Simulation summary

With r2SCAN meta-GGA, we obtain for Au2CuSbSe4 in I-42m (under 1.5 GPa pressure) (remark: without LO-TO splitting) a highest-frequency Γ mode without LO–TO splitting of 195 cm⁻¹.
With DFT (PBEsol), we obtain for MgLaNS in R3m (remark: without LO-TO splitting) a highest-frequency Γ mode without LO–TO splitting of 408 cm⁻¹.